First-principles data

According to r2SCAN+D3(BJ), a Ta dopant on a Cu site (site 1 of 2) in kesterite-type Cu2ZnGeS4 (1 in every 10 substituted) (remark: doubtful: the moment doesn't fit the electron count, so bands are partly filled on this k-mesh) has a calculated HOMO-LUMO energy gap ΔEHL of 0.000 eV.
According to DFT-HSE06, neutral antisite At on the Cd sublattice in a sheet of CdAt2 (simulation box of 36 atoms) has a calculated HOMO-LUMO energy gap ΔEHL of 1.100 eV, a net spin magnetisation per cell of 3 μ_B and a largest atomic spin magnetic moment of 1.183 μ_B.
According to DFT-HSE06, a Rh dopant on a Sn site in SrSnO3 (space group Imma) (12.5% Rh-doped) has a calculated HOMO-LUMO energy gap ΔEHL of 1.804 eV, a net spin magnetisation per cell of 1 μ_B and a largest atomic spin magnetic moment of 0.650 μ_B.
According to vdW-DF2, a Ga dopant on a Sn site (site 2 of 2) in PbCdSn2Se4 (space group Pm) (1 in every 8 substituted) has a calculated HOMO-LUMO energy gap ΔEHL of 0.000 eV.
According to DFT (LDA), P substituting for O (4-fold site) in orthorhombic LaInO3 (space group Pnma) (1 in 24) has a calculated HOMO-LUMO energy gap ΔEHL of 0.352 eV.
According to SCAN+rVV10, a Na dopant on a Ca site in SrCaGe (space group F-43m) (1 in every 8 substituted) has a calculated HOMO-LUMO energy gap ΔEHL of 0.000 eV.
At the r2SCAN+D4 level, InGaAs2 (space group R3) shows a calculated HOMO-LUMO energy gap ΔEHL of 0.032 eV.
At the N12 level, a Sc dopant on a Zr site in Zr3Au2Al (space group Fd-3m) (1 in every 12 substituted) shows a calculated HOMO-LUMO energy gap ΔEHL of 0.000 eV.